DFT results

[DFT (r2SCAN)] Mg2Ni3Sn3 in P63/mcm: unscreened intraband plasma energy = 5.13 eV, energy of the lowest plasmon mode = 14.50 eV, −Re(ε)/Im(ε) at a wavelength of 633 nm = 0.24, solar absorptance of an opaque sample = 35 %, luminous transmittance of a 10 nm thick film = 22 %, bandwidth of hyperbolic dispersion = 0.00 eV